First-principles data

Formula & Space group & System & Theory & Remark & Result \\
\hline
CoMn$_5$ & P$\bar{6}$2m & [0001]–[11$\bar{2}$0] shear strain: +4.5% & PBEsol & doubtful: two programs disagree under PBEsol & imaginary refractive index (589 nm) 6.111; refractive index at a wavelength of 193 nm 0.888; imaginary refractive index (193 nm) 2.076 \\
Ga$_3$InPSb$_3$ & Amm2 & -3% equibiaxial strain in (100) & PBEsol & doubtful & imaginary refractive index (589 nm) 1.568 \\
CrIr$_2$Mo & P2/m & - & PBEsol & doubtful & imaginary refractive index (589 nm) 4.411; imaginary refractive index (193 nm) 2.837 \\
Fe$_4$MnNiPd$_2$ & P4/mmm & uniaxially strained by +2.4% along [100] & PBEsol & doubtful: two programs disagree under PBEsol & imaginary refractive index (589 nm) 4.124; imaginary refractive index (193 nm) 1.896 \\
C$_3$Hf$_5$SiTa & P3m1 & - & r²SCAN & doubtful: two programs disagree under PBEsol & imaginary refractive index (589 nm) 2.958; imaginary refractive index (193 nm) 1.905 \\
CTaTi$_2$ & Cmmm & - & r²SCAN & doubtful: two programs disagree under PBEsol & imaginary refractive index (589 nm) 2.964 \\
Ca3In3Sn2VO14 & P321 & - & DD-r2SCANH & doubtful & imaginary refractive index (589 nm) 0.000 \\
Ca$_3$Ga$_3$O$_{14}$Sn$_2$V & P321 & - & DD-r2SCANH & doubtful & imaginary refractive index (589 nm) 0.000 \\
SnS2 & P-6m2 & - & rev-vdW-DF2 & doubtful & imaginary refractive index (589 nm) 0.967 \\
Ag$_2$Bi$_2$O$_4$Se$_2$Zr & I4/mmm & +1.5% equibiaxial strain in (001) & PBEsol & doubtful & imaginary refractive index (589 nm) 0.890 \\
B$_2$FeMo$_2$ & P4/mbm & +2.4% equibiaxial strain in (110) & r²SCAN & doubtful: two programs disagree under PBEsol & imaginary refractive index (589 nm) 3.388; imaginary refractive index (193 nm) 2.558 \\
AlIn$_4$P$_4$Sb & Imm2 & -1.5% equibiaxial strain in (001) & PBEsol & doubtful & imaginary refractive index (589 nm) 0.534 \\
As$_4$S$_3$Se$_2$ & C2/c & uniaxially strained by -2.4% along [100] & HSE06+D3(BJ) & doubtful & imaginary refractive index (589 nm) 0.382 \\
SeTe$_7$Zn$_8$ & Pmm2 & [100]–[001] shear strain: +1.2% & BEEF-vdW & doubtful & imaginary refractive index (589 nm) 0.259; imaginary refractive index (193 nm) 2.490 \\
Fe5Al3 & Cmmm & - & PBEsol & doubtful & imaginary refractive index (589 nm) 3.569; imaginary refractive index (193 nm) 1.973 \\
Bi3SbSe2Te4 & Pm & - & Hartree-Fock & doubtful & imaginary refractive index (589 nm) 0.000 \\